DFT results

Task: estimate the r²SCAN ΔSCF on r²SCAN+rVV10 geometries result for a surface N atom (bonded to 2 H, and to O of the adsorbate; donating an H bond to N; 0.6 Å above the adsorbate-free surface's top heavy atom) beside reacted O3 (split into H2NO (with NH2 from the slab, with no bond to the surface) and O2 (on Si)) on (10-10)-oriented β-Si3N4 with surface concentrations of 4.5 × 10¹⁴ NH2/cm² and 4.5 × 10¹⁴ NH/cm² (coverage 0.76 per nm²) (remark: its lab check passed, but had no case like this; other products may be lower).
Answer: initial-state term of ΔEB(N 1s) relative to the substrate line 3.41 eV

Task: estimate the r²SCAN ΔSCF on r²SCAN+rVV10 geometries result for an N atom (bonded to 2 C and Ta; one of 2 alike) of intact adsorbed Ta(NMe2)5 on clean Ru(0001) (coverage 0.99 per nm²) (remark: not checked against measurements; at best metastable, as a reacted form is lower).
Answer: initial-state part of the N 1s shift (relative to N bonded to 2 C and Ta in gaseous Ta(NMe2)5, a mean over 5 such atoms, after adding the adsorbate-free surface's work function) 1.71 eV